{"formula": "zinc-blende gallium monoarsenide", "case": "As–H defect pair (As_Ga–H_i), q = 0, S = 1/2, approximately C_3v symmetry", "xc": "PBEsol on HSE06 geometries", "remark": "this charge is never the stable one", "total spin population on the As atoms [electrons]": 0.81, "total spin population on the Ga atoms [electrons]": 0.17, "total spin population on the H atoms [electrons]": 0.01}
{"formula": "GaN(0001) at θ(Cl) = 0.75 ML with respect to top-layer Ga", "case": "reaction Ga* + Cl* + H(Me2amd)(g) → Ga(Me2amd)* + HCl(g) (Me2amd = N,N'-dimethylacetamidinate) at a top Ga atom (originally bonded to 3 N and 2 Cl), periodic surface cell, 1.05 nm² in area", "xc": "HSE06-D3(BJ)//r²SCAN+rVV10", "remark": "not checked against measurements; the polar slab has an unscreened field", "reaction energy ΔE for taking up the ligand [eV]": 0.15}
{"formula": "Ti2N (dititanium nitride)", "sg": "P42/mnm", "case": "migration of the P interstitial, in its stable configuration P displaces N and occupies its site, along [001], where diffusion is fastest, P2 pressure of 1 bar, dilute limit assumed, compound formation neglected", "xc": "r²SCAN+rVV10 + harmonic transition-state theory on rescaled r²SCAN geometries and vibrations", "remark": "not checked against measurements; the lowest interstitial has a host atom off its site, which may take a high barrier to reach; in the undisturbed crystal it would dissolve less, bind to vacancies more strongly and perhaps move faster; one saddle of the network is mostly a move of host atoms, with an assumed prefactor; a lower path may have been missed; reaching this path from the most stable site may cost more", "log10 permeability in atoms/(m·s) at 800 °C": 15.7}
{"formula": "amorphous gallium-zinc oxide (2:1 Ga:Zn)", "case": "Zn atom (bonded to 3 O; to 4 O without the defect; 2.70 Å from the defect) at an O vacancy with one H 2.0 Å away (charge -1; as H on metal; the missing O was bonded to 2 Ga and 2 Zn; the metals nearest to the vacant site are Ga at 1.5 Å, Zn at 1.6 Å, Ga at 2.0 Å, Zn at 2.7 Å and Zn at 2.8 Å)", "xc": "r²SCAN", "remark": "such values missed their lab check; a learned potential made the glass; metals trap two of the electrons", "⁶⁷Zn quadrupole coupling C_Q (eQV_zz/h) [MHz]": 55.4, "quadrupole asymmetry parameter η": 0.23}
{"formula": "amorphous indium gallium zinc oxide with an atomic ratio of In:Ga:Zn = 4:1:1", "case": "O atom (bonded to 2 In and 1 Ga; 2.96 Å from the defect) at interstitial H (charge -1; as a hydroxyl; nearest metals Zn at 2.4 Å, In at 2.5 Å, Zn at 2.7 Å, In at 2.8 Å and In at 3.0 Å)", "xc": "HSE06 on r²SCAN geometries", "remark": "such values missed their lab check; a learned potential made the glass; it may ionize in a larger cell; metals trap two of the electrons, and in HSE06 such forms are almost never as stable as charge +1", "C_Q(¹⁷O) [MHz]": 5.13}
{"formula": "c-elemental silicon", "case": "Au–Se defect pair (Au_Si–Se_Si), charge +2, spin 1/2, about Cs symmetry, nucleus: Au with 3 Si at 2.41 to 2.43 Å and 1 Se at 2.71 Å, part of the defect, 2.41 Å from the atom with the most spin", "xc": "r²SCAN on HSE06 geometries", "spin density integrated over the atom's Voronoi cell [electrons]": 0.166}
{"formula": "the gas-phase addition Mo((CH3)3CN)2(N(CH3)2)2 + HCl → Mo((CH3)3CNH)((CH3)3CN)(N(CH3)2)2Cl", "xc": "PW6B95-D3(BJ)//ωB97X-D3(BJ)", "remark": "not checked against measurements", "ΔHr(T = 298 K) [kJ mol⁻¹]": -84.6}
{"formula": "a-InGaZnO4", "case": "O atom (bonded to 2 In, 1 Ga and 1 Zn; 3.05 Å from the defect) at an O vacancy holding one H (charge -1; as H on metal; the missing O was bonded to 2 Ga and 1 Zn; nearest metals Ga at 1.5 Å, Ga at 1.5 Å, Zn at 2.0 Å, Zn at 3.8 Å and In at 3.8 Å)", "xc": "HSE06 on r²SCAN geometries", "remark": "such values missed their lab check; a learned potential made the glass; metals trap two of the electrons, and in HSE06 such forms are almost never as stable as charge +1", "C_Q(¹⁷O) [MHz]": 2.70}
{"formula": "monoclinic zirconium oxide", "sg": "P21/c", "case": "Al–vacancy defect pair (Al_Zr–V_O), charge +2, spin 1/2, on the O site with 3 Zr at a mean 2.09 Å, about C1 symmetry, nucleus: Al with 5 O at 1.85 to 1.91 Å, part of the defect, 1.86 Å from the atom with the most spin", "xc": "PBEsol on HSE06 geometries", "remark": "the isotropic part lacks core polarization", "isotropic ²⁷Al HFCC [MHz]": -24.3, "b(²⁷Al) = (A∥ − A_iso)/2 [MHz]": 1.04}
{"formula": "bixbyite In2O3", "sg": "Ia-3", "case": "Ru on In's site, charge +1, spin 1, on the In site with 6 O at a mean 2.18 Å, about Ci symmetry, nucleus: Ru with 6 O at 1.97 to 2.05 Å, part of the defect and with the most spin", "xc": "PBEsol on HSE06 geometries", "remark": "transition-metal guests' couplings missed their lab check; the orbital term is left out, and may be large", "A_iso(¹⁰¹Ru) [MHz]": 47.6, "axial HFC constant b for Ru-101 (A_parallel = a + 2b) [MHz]": -16.4}
{"formula": "tetragonal lead titanium oxide", "case": "Au at the Pb position (Au_Pb), μi = μi(pure element) for every species", "xc": "rev-vdW-DF2 with HSE06 band edges", "remark": "not checked against measurements", "formation energy with the Fermi level at midgap [eV]": 3.68, "favoured charge state with the Fermi energy at the middle of the band gap [e]": -1}
{"formula": "cubic gallium monophosphide", "case": "vacancy–H defect pair (V_Ga–H_i), defect charge of -2", "xc": "r²SCAN", "Bader charge on a single P atom at 2.0 Å from the defect centre [e]": -0.08, "mean Bader charge per atom for 3 P atoms lying 2.4 Å from the defect center [e]": -0.71, "mean Bader charge per atom for 3 Ga atoms lying 3.5 Å from the defect center [e]": 0.79, "mean Bader charge per atom for 6 Ga atoms lying 3.8 Å from the defect center [e]": 0.77, "mean Bader charge per atom for 3 Ga atoms lying 4.2 Å from the defect center [e]": 0.78}
{"formula": "gas-phase silylation Ni(EtCp)2 + SiH4 → Ni(EtCp)(SiH3) + EtCpH", "case": "EtCpH: 1-ethylcyclopentadiene", "xc": "r²SCAN-D4//ωB97X-D3(BJ)", "remark": "not checked against measurements; the saddle lies below the separated products", "transition-state enthalpy relative to the separated reactants at 298 K for the triplet pathway [kJ mol⁻¹]": 130.4}
{"formula": "dissociation of Ir(acac)(CO)2* into Ir(CO)2* and acac* on Ir(111) holding 15.5 Zn adatoms per nm²", "case": "1.61 nm² cell, acac: acetylacetonate", "xc": "RPBE//rev-vdW-DF2", "remark": "DFT didn't follow the whole path; it binds differently on the clean surface", "ΔEa,app (covered − clean), with gas-phase reference states [eV]": 1.54}
{"formula": "gas-phase ligand exchange Ir(Me-amd)(CO)2 + SiH3N(CH3)2 → Ir(N(CH3)2)(CO)2 + SiH3N(C(CH3)(NCH3))(CH3)", "case": "Me-amd: N,N'-dimethylacetamidinate", "xc": "ωB97M-V//ωB97X-D3(BJ)", "remark": "not checked against measurements", "ΔHr(T = 298 K) [kJ mol⁻¹]": 108.2, "free enthalpy of reaction ΔrG at 100 °C and 1 bar [kJ mol⁻¹]": 111.3, "free enthalpy of reaction ΔrG at 200 °C and 1 bar [kJ mol⁻¹]": 111.6, "free enthalpy of reaction ΔrG at 300 °C and 1 bar [kJ mol⁻¹]": 111.7, "free enthalpy of reaction ΔrG at 400 °C and 1 bar [kJ mol⁻¹]": 111.8}
{"formula": "V at the Mo(110)/α-quartz SiO2(0001) coincidence interface with O-terminated SiO2", "case": "one solute per 1.19 nm² of interface, lattice-matched at 17:6 surface cells with a 4.7° twist, mismatch strain of -0.9% and -4.3% taken up by SiO2", "xc": "RPBE", "remark": "the same calculation in r2SCAN missed its lab check; an idealized interface, with no sites tried inside the SiO2; the partner has distorted; the conductor would break within itself first; the fracture surfaces are metastable; the bare oxygen-rich face may have a lower form", "Rice-Wang embrittlement energy per solute atom, signed negative for embrittlers and positive for cohesion enhancers, solute ending up on the Mo fracture surface [eV]": 0.45}
{"formula": "Ga at the coincidence-site interface joining Mo(001) to TiN(001)", "case": "lowest-energy site, one solute atom per 0.79 nm², 8:9 surface unit cell match, twist angle 45°, TiN strain -0.7% and -0.7%", "xc": "r²SCAN", "remark": "an idealized interface, with no sites tried inside the TiN", "shortest Ga-Mo distance from the solute [Å]": 2.64, "shortest Ga-Ti distance from the solute [Å]": 2.65, "shortest Ga-N distance from the solute [Å]": 3.46, "Ga solute charge from Bader analysis [e]": -0.65, "V_Vor(Ga solute) [Å^3]": 15.4}
{"formula": "orthorhombic Hf0.5Zr0.5O2 capacitor with TiN(111) electrodes", "case": "added Cl atom (bonded to 3 Ti at 2.46 to 2.60 Å and 2 Zr at 2.49 to 2.53 Å; 1.6 Å into the orthorhombic Hf0.5Zr0.5O2 from the electrode's outer plane that the polarization points towards) at Cl on O's site (1.6 Å into the orthorhombic Hf0.5Zr0.5O2 from the electrode's outer plane that the polarization points towards) in a stack", "xc": "PBEsol ΔSCF on r²SCAN geometries", "remark": "atoms' shifts narrowly missed their lab check; one small model of the interface; includes a wider rearrangement of the stack; atoms move off their sites; the stack's own moments are left out; the oxide's binding energies are probably too high", "Cl 2p3/2 BE (vs. EF, calibrated to one measured line) [eV]": 201.06}
{"formula": "ferroelectric orthorhombic hafnium dioxide", "case": "Ta–Zr defect pair (Ta_Hf–Zr_Hf), charge 0, spin 1/2, about C1 symmetry, nucleus: O with 3 Hf at 2.12 to 2.24 Å and 1 Ta at 2.13 Å, 2.13 Å from the atom with the most spin", "xc": "r²SCAN on HSE06 geometries", "remark": "the electron may be partly the host's own; in a test radical the isotropic part was over 25% off the all-electron value", "¹⁷O A_iso [MHz]": -2.98, "¹⁷O anisotropic HFCC A_aniso (A∥ = A_iso + 2A_aniso) [MHz]": -4.32}
{"formula": "non-crystalline Al2O3 with 7.2 F atoms per square nanometre", "case": "ligand transfer F* + AlCl2(CH3) → Cl* + AlFCl(CH3), which hands Cl to a top Al atom (originally bonded to 2 O and 2 F), periodic surface cell, 1.11 nm² in area", "xc": "HSE06-D3(BJ)//r²SCAN+rVV10", "remark": "r2SCAN+rVV10 missed its lab check on barriers; a higher saddle may lie on the way; one patch of a glass that a learned potential made; the surface is metastable, as it has a lower form", "Ea from the adsorbed state [eV]": 0.70, "energy of the TS referenced to the separated reactants [eV]": -1.30, "reverse activation barrier relative to the adsorbed products [eV]": 0.22, "overall barrier including desorption (largest rise from any state to a later one) [eV]": 1.96}
{"formula": "CH adsorbed on Si-terminated TaSi2(10-12) precovered with 7.9 Si per nm²", "case": "1.53 nm² cell", "xc": "RPBE//rev-vdW-DF2", "remark": "the same calculation in rev-vdW-DF2 missed its lab check on clean surfaces", "formation energy ΔEf with respect to gaseous CH4 and H2 [eV]": 1.34, "coverage-induced change in adsorption energy from the clean surface (positive if weaker) [eV]": 0.23}
{"formula": "rock-salt lead monoselenide", "sg": "Fm-3m", "case": "N at the Se position (N_Se)", "xc": "r²SCAN+rVV10", "Bader charge on N for defect charge state q = -1 [e]": -1.38}
{"formula": "tetragonal BaTiO3", "sg": "P4mm", "case": "Bi on Ba's site", "xc": "DD-RSH-CAM", "remark": "the perfect host is probably unstable at 0 K; a further charge may be stable", "maximum stable charge state [e]": 1, "lowest stable net charge [e]": 0.00}
{"formula": "clean AlN(10-10) surface", "case": "reaction AlCl3(g) → AlCl2* + Cl* (dissociative adsorption; AlCl2 goes to the N atom and Cl to the Al atom) at two top atoms that face each other across a trough (bare Al and bare N), simulation box cross-sectional area: 1.23 nm2", "xc": "r²SCAN+rVV10", "out-of-plane dipole moment change per cell from the starting surface to the transition state (outward positive) [e Å]": -0.17, "change in the outward cell dipole on forming the adsorbed products, relative to the surface before the step [e Å]": -0.16}
{"formula": "RhCl(CO)2* dissociation into RhCl(CO)* and CO* on Rh(100)", "xc": "rev-vdW-DF2", "remark": "this method puts whole depositions too far uphill", "reaction energy for separately adsorbed reactants and products [eV]": -0.35}
{"formula": "amorphous Ga-Zn oxide (Ga:Zn = 1:2)", "case": "O atom (bonded to 1 Ga and 2 Zn; 2.97 Å from the defect) at interstitial H (charge -1; as H on metal; nearest metals Zn at 1.6 Å, Zn at 1.6 Å, Ga at 3.0 Å, Zn at 3.5 Å and Zn at 3.6 Å)", "xc": "LAK on r²SCAN geometries", "remark": "such values missed their lab check; a learned potential made the glass; usually not the lowest form at this charge; includes a lasting rearrangement of the glass", "C_Q(¹⁷O) [MHz]": 3.96}
{"formula": "perovskite-type SrHfO3 in which 1 Sr are replaced by La and 1 Sr by K, per 8 formula units", "case": "lowest-energy ordering sampled, stress-free Pm structure, pseudocubic axes labeled so that a ≤ b ≤ c", "xc": "r²SCAN+rVV10", "remark": "not checked against measurements; includes local shifts around the defects", "mean Hf polar displacement along the a axis [Å]": 0.000, "polar displacement parallel to b averaged over hafnium sites [Å]": 0.006, "mean polar off-centring of hafnium along the c axis [Å]": 0.013, "polarization estimated from nominal ionic charges [μC/cm2]": 3.5}
{"formula": "two-atom system of uncharged Os and Tl in free space", "case": "collision: head-on, energy: CM frame, electronic state: lowest found", "xc": "scalar-relativistic CCSD(T)", "remark": "not checked against measurements", "closest-approach distance at 300 eV [Å]": 1.037}
{"formula": "amorphous indium-gallium oxide (1:1 In:Ga)", "case": "O atom (bonded to 2 In and 1 Ga; to 3 In and 1 Ga without the defect; 2.87 Å from the defect) at an O vacancy with one H 3.3 Å away (charge -1; as H on metal; the missing O was bonded to 1 In and 2 Ga; the metals nearest to the vacant site are In at 1.5 Å, Ga at 1.7 Å, Ga at 2.7 Å, Ga at 3.5 Å and In at 3.7 Å)", "xc": "r²SCAN", "remark": "not checked against measurements; a learned potential made the glass; metals trap two of the electrons, and in HSE06 such forms are almost never as stable as charge +1; without the cell's charged background, about 0.2 eV higher per unit of positive charge; with the core hole its sign may differ", "ΔEB(O 1s, initial state) with respect to the pristine-film O average [eV]": -0.55, "O 1s binding energy shift in the initial-state approximation, relative to the same atom without the defect [eV]": -0.21}
{"formula": "the reaction SiH3Cl* → SiH3* + Cl* on Si-terminated C54-TiSi2(111) precovered with 4.4 CH3CH(CH3)O per nm²", "case": "1.36 nm² cell", "xc": "r²SCAN+rVV10//rev-vdW-DF2", "remark": "the same calculation in rev-vdW-DF2 missed its lab check on clean surfaces' barriers; the surface itself rearranges; the layer rearranges into a lower form than its reference; an adsorbed state may be short-lived; the layer has a lower arrangement that the search missed; the saddle has no imaginary mode on a rigid slab; counts from the reactant's rearranged layer; the top may be too high, as its layer is in a higher form than the reactant's; the search may have missed a lower arrangement of the layer; further bonds break past the saddle", "activation barrier relative to the adsorbed reactant [eV]": 0.87}
{"formula": "a-SiO2 surface with an areal OH density of 4.1 × 10¹⁴ cm⁻²", "case": "reaction O-H* + Si3H8 → O-SiH2(SiH3)* + SiH4 (first ligand exchange), simulation box cross-sectional area: 1.45 nm2", "xc": "HSE06-D3(BJ)//r²SCAN+rVV10", "remark": "one patch of a glass that a learned potential made", "calculated energy gap of the unreacted thin slab including surface states [eV]": 7.32, "energy of the slab's highest occupied state with respect to vacuum prior to reaction [eV]": -9.09, "energy of the slab's lowest unoccupied state relative to the vacuum level before reaction [eV]": -1.78, "calculated band gap Eg of the thin slab with surface states at the transition-state geometry [eV]": 4.26, "calculated thin-slab band gap including surface states after the reaction and removal of any gaseous product [eV]": 6.36, "top of the slab's occupied states referenced to vacuum after the step once any gaseous product has left [eV]": -8.18}
{"formula": "amorphous indium gallium zinc oxide with an atomic ratio of In:Ga:Zn = 2:1:2", "case": "In atom (neighbours O at 2.07, 2.08, 2.15, 2.20 and 2.21 Å; nearest metal Zn at 2.97 Å; 7.35 Å from the defect) at an O vacancy holding one H (charge 0; as H on metal; the missing O was bonded to 2 Ga and 1 Zn; nearest metals Ga at 1.7 Å, Zn at 1.9 Å, Ga at 2.3 Å, Zn at 3.0 Å and In at 3.4 Å)", "xc": "LAK on r²SCAN geometries", "remark": "not checked against measurements; a learned potential made the glass; it may ionize in a larger cell; the isotropic part lacks core polarization; this form is never the stable one in HSE06", "A_iso(¹¹⁵In) [MHz]": 62.1, "principal value of A(¹¹⁵In) with the smallest magnitude [MHz]": 61.7, "middle eigenvalue of the In-115 hyperfine matrix (ordered by magnitude) [MHz]": 62.0, "strongest principal hyperfine coupling to the indium-115 nucleus [MHz]": 62.6}